Calculated properties

According to DFT (r2SCAN), MnCo3Ga2 (Cmmm) (remark: doubtful) has a formation energy of -0.21 eV/atom.

According to hybrid DFT (HSE06), ZrCoSi (P4/nmm) (remark: doubtful: it includes the strain energy of another functional's geometry) has a formation energy of -0.75 eV/atom.

According to GAM, Pt3Ag2 (I4/mmm) (remark: doubtful: it includes the strain energy of another functional's geometry) has a formation energy of 0.05 eV/atom.

At the PET-OMat-S (machine-learned potential) level, CdSn4Se5 (I4/mmm) shows a formation energy of -0.44 eV/atom.

At the LAK level, WCo2Pt (Cmcm) (remark: doubtful: it includes the strain energy of another functional's geometry) shows a formation energy of 0.18 eV/atom.

At the vdW-DF-cx level, Zr2TiPtS8 (P2/m) (remark: doubtful: it includes the strain energy of another functional's geometry) shows a formation energy of -1.28 eV/atom.

According to PET-OMat-S+D3(BJ) (machine-learned potential), KGeH3 (P21/m) has a formation energy of -0.18 eV/atom.

At the DFT (r2SCAN) level, CaBiSbO4 (C2/m) shows a formation energy of -1.91 eV/atom.

At the r²SCAN+rVV10+SOC level, CsCuSe (Cmcm) (remark: doubtful: it includes the strain energy of another functional's geometry) shows a formation energy of -0.82 eV/atom.

At the LAK level, Mo2WVSe5Te3 (Pm) (remark: doubtful: it includes the strain energy of another functional's geometry) shows a formation energy of -0.42 eV/atom.

At the DFT (r2SCAN) level, VSnSe4 (C2/m) (remark: doubtful: it includes the strain energy of another functional's geometry) shows a formation energy of -0.59 eV/atom.

At the hybrid DFT (HSE06) level, LiNbO3-type zinc metastannate (R3c) shows a formation energy of -1.62 eV/atom.